crystal	case	functional	remark	reaction enthalpy at 298 K [eV]
reaction Ni(CH2CHCH2)2(g) + 2 SiH3N(CH3)2(g) → NiSi2(s) + 2 CH3CHCH2(g) + 2 CH3NCH2(g) + 3 H2(g)	-	CCSD(T) with measured sublimation enthalpies and rev-vdW-DF2's formation energy of the solid	-	-0.28
reaction Pt(CH2CHCH2)2(g) + SiH3CH3(g) → PtSi(s) + CH3CHCH2(g) + C2H4(g) + C2H2(g) + 2 H2(g)	-	CCSD(T) with measured sublimation enthalpies and rev-vdW-DF2's formation energy of the solid	-	-0.23
reaction MoOCl4(g) + 2 SiH(CH3)3(g) → Mo(s) + 2 SiCl2(g) + CO(g) + 5/2 H2(g) + 5 CH3(g)	-	ωB97M-V with measured sublimation enthalpies	this method missed its lab check	11.34
WCl6(g) + 5/2 Si2H6(g) → WSi2(s) + 3 SiCl2(g) + 15/2 H2(g)	-	ωB97M(2) with measured sublimation enthalpies and rev-vdW-DF2's formation energy of the solid	the same calculation in ωB97M-V missed its lab check	-1.68
reaction IrCp(CO)2(g) + 12 H2O(g) → Ir(s) + 7 CO2(g) + 29/2 H2(g)	-	CCSD(T) with measured sublimation enthalpies	-	3.81
reaction Co(EtCp)2(g) + Al(C2H5)3(g) → CoAl(s) + 2 cyclo[C(CHCH3)CHCHCHCH](g) + 2 C2H4(g) + C2H6(g) + 3/2 H2(g)	-	ωB97M-V with measured sublimation enthalpies and rev-vdW-DF2's formation energy of the solid	this method missed its lab check	1.46
the reaction Ru(CH2CHCHCH2)(PhEt)(g) + 32 O3(g) → Ru(s) + 12 CO2(g) + 32 O2(g) + 8 H2O(g)	PhEt: ethylbenzene	ωB97M(2) with measured sublimation enthalpies	the same calculation in ωB97M-V missed its lab check	-128.70
the reaction Ni(Me-amd)2(g) + 3 SiH2Cl2(g) → NiSi(s) + 2 CH3NC(CH3)NCH2(g) + 2 SiHCl3(g) + 3 H2(g)	Me-amd: N,N'-dimethylacetamidinate	ωB97M-V with measured sublimation enthalpies and rev-vdW-DF2's formation energy of the solid	this method missed its lab check	0.11